Simulation summary

compound & system & functional & remark & P-Si bond length of the newly formed bond in the product [Å] \\
\hline
stepped Si(001)-2x1:H surface, SB steps, rebonded edge structure & reaction PH3(g) + H* → PH2* + H2(g) (exchange with a surface group; the two bonds swap partners) at a surface Si atom that is rebonded to a step, 4.73 nm² supercell & r²SCAN+rVV10 & - & 2.27 \\
unrelaxed (coherent) Si$_{0.75}$Ge$_{0.25}$(001)-(2×1) layer with the in-plane lattice of Si, −1.0% strain, H-terminated surface & reaction PH3(g) + H* → PH2* + H2(g) (exchange with a surface group; the two bonds swap partners) at a surface Si atom, 2.36 nm² supercell & r²SCAN+rVV10 & one random arrangement of the alloy & 2.27 \\
H-terminated Si(001)-(2×1) with one subsurface Ge atom directly below the reaction site & reaction PH3(g) + H* → PH2* + H2(g) (exchange with a surface group; the two bonds swap partners) at a surface Si atom, 2.36 nm² supercell & r²SCAN+rVV10 & - & 2.27 \\